Relaxed structures from a DFT study of a free-standing (-111) film of 5 cation layers cut from monoclinic (P21/c) ZrO2; with 4 × (O replaced by NH) on each face per 44 Å² cell

They can include metastable forms, forms that only their symmetry keeps from distorting, and reference structures, such as a clean host or a free molecule. Many lattices were held, and may come from another functional. Learned potentials proposed many of the starting structures, and made any amorphous part.

A film (8 H, 8 N, 32 O and 20 Zr atoms), relaxed in r2SCAN+rVV10:
68
Lattice="6.7597 0 0 3.2553 6.5656 0 0 0 31" pbc="T T F"
H 8.236 5.154 6.986
H 5.779 3.533 7.134
H 8.43 3.527 7.085
H 0.256 0.285 7.23
N 8.561 4.402 7.583
N 5.618 3.63 8.137
N 0.309 0.187 8.249
O 3.382 2.446 8.771
Zr 3.653 4.56 8.819
O 7.285 6.555 8.929
Zr 5.401 1.605 9.07
Zr 2.133 0.953 9.406
Zr 7.095 4.554 9.461
O 7.349 2.383 9.809
O 5.172 5.417 10.036
O 9.085 4.728 10.311
O 5.165 1.895 10.995
N 2.345 1.161 11.434
O 6.931 4.326 11.611
Zr 7.165 2.089 11.974
O 0.136 0.045 12.167
Zr 5.386 5.731 12.256
O 4.047 4.118 12.417
Zr 8.878 5.037 12.417
Zr 3.828 2.096 12.671
O 7.376 6.443 13.027
O 1.866 3.044 13.221
O 5.818 2.258 13.539
O 5.179 6.039 14.267
O 9.129 5.285 14.636
O 3.629 1.868 14.816
Zr 7.137 6.21 15.158
O 6.94 4.181 15.348
Zr 2.13 3.278 15.448
Zr 5.624 2.603 15.552
O 7.573 1.7 15.652
Zr 3.869 6.237 15.844
O 4.124 4.013 16.184
O 5.383 0.596 16.365
O 5.829 6.408 16.734
O 1.934 3.623 17.461
O 5.886 2.837 17.779
O 3.631 6.005 17.974
Zr 3.923 3.785 18.329
Zr 5.633 0.845 18.584
O 3.704 1.764 18.582
Zr 2.366 0.15 18.745
O 7.616 5.837 18.835
Zr 7.347 3.791 19.026
O 0.821 1.556 19.389
N 5.406 4.721 19.566
O 2.587 3.986 20.005
O 5.426 1.158 20.689
O 2.58 0.466 20.964
O 7.162 3.501 21.191
Zr 7.417 1.331 21.54
Zr 5.618 4.932 21.594
Zr 2.35 4.278 21.929
O 3.721 5.895 22.069
Zr 4.099 1.324 22.182
O 4.37 3.439 22.231
N 7.443 5.697 22.751
N 2.134 2.254 22.863
N 5.951 1.482 23.417
H 7.497 5.599 23.77
H 1.974 2.352 23.866
H 6.082 2.358 23.915
H 6.277 0.73 24.014

A film (8 H, 8 N, 32 O and 20 Zr atoms), relaxed in r2SCAN+rVV10:
68
Lattice="6.7597 0 0 3.2553 6.5656 0 0 0 31" pbc="T T F"
H 8.273 5.165 6.98
H 8.491 3.546 7.102
H 5.913 3.551 7.136
H 0.214 0.279 7.173
N 8.584 4.426 7.603
N 5.633 3.592 8.115
N 0.353 0.258 8.187
O 4.037 0.044 8.803
Zr 3.706 4.609 8.86
O 3.41 2.507 8.975
Zr 5.405 1.631 9.08
Zr 2.126 0.919 9.34
Zr 7.082 4.597 9.452
O 7.355 2.36 9.877
N 5.218 5.49 10.042
O 9.055 4.846 10.331
O 5.16 1.848 11.052
O 2.359 1.199 11.46
O 6.943 4.294 11.666
Zr 7.139 2.101 11.997
O 0.185 0.068 12.211
Zr 5.398 5.691 12.206
O 4.059 4.124 12.436
Zr 8.884 5.052 12.404
Zr 3.859 2.109 12.696
O 7.373 6.465 12.998
O 1.896 3.025 13.207
O 5.804 2.299 13.552
O 5.194 6.041 14.269
O 9.125 5.286 14.636
O 3.639 1.87 14.826
Zr 7.132 6.208 15.15
O 6.946 4.178 15.359
Zr 2.13 3.282 15.451
O 7.575 1.7 15.643
Zr 5.625 2.603 15.581
Zr 3.882 6.235 15.832
O 4.125 4.013 16.191
O 5.388 0.595 16.369
O 5.837 6.408 16.737
O 1.937 3.613 17.467
O 5.89 2.834 17.786
O 3.638 6.001 17.975
Zr 3.924 3.783 18.337
Zr 5.639 0.835 18.586
O 3.71 1.76 18.589
Zr 2.37 0.146 18.747
O 7.62 5.83 18.839
Zr 7.351 3.786 19.035
O 0.824 1.55 19.395
N 5.41 4.716 19.572
O 2.589 3.984 20.012
O 5.43 1.146 20.695
O 2.582 0.459 20.97
O 7.166 3.493 21.198
Zr 0.66 1.322 21.546
Zr 5.621 4.924 21.6
Zr 2.353 4.27 21.939
O 3.725 5.887 22.08
Zr 4.103 1.315 22.186
O 4.373 3.429 22.233
N 7.446 5.688 22.758
N 2.137 2.246 22.87
N 5.953 1.474 23.423
H 7.497 5.592 23.778
H 1.976 2.34 23.873
H 6.084 2.349 23.921
H 6.279 0.722 24.02
